| Formula | Symmetry | System | Method | Remark | Result | measured |
|---|---|---|---|---|---|---|
| ordered Si$_{0.5}$Ge$_{0.5}$ | #9 | Ga$_{Si}$ (next to 1 Ge and 3 Si), 1 in 16 | GGA-PBEsol | - | calculated widest gap near the Fermi level 0.294 eV; calculated gap between filled and empty levels 0.000 eV | Si0.5Ge0.5 (alloy, amorphous): optical gap 1.43 eV (film, hydrogenated a-Si,Ge:H, about 50 at.% Ge, magnetron sputtered, Tauc plot) |
| AlIn$_{4}$GaTe$_{3}$Se$_{3}$ | - | free-standing 2D crystal | revPBE | doubtful: it includes the strain energy of another functional's geometry | energy of mixing from In5GaTe3Se3 and Al5GaTe3Se3 as such sheets 0.661 meV/atom | - |
| AlGa$_{7}$P$_{7}$Sb | #8 | - | GGA-PBE | - | density 4.049 g/cm³; mean distance to the nearest neighbour 2.398 Å; lattice constant a 26.87 Å; lattice constant b 3.944 Å; lattice constant c 6.827 Å; β of the conventional cell 104.7 ° | - |
| HfZrS4 | P2/m | - | GGA-PBEsol | - | calculated band gap 0.6 eV | - |